DFT results

Compound & Space group & Case & Functional & Ionization potential [eV] \\
\hline
ordered CdSe0.2Te0.8(11-20) surface & R3m & film thickness 6.9 Å & PBE & 5.36 \\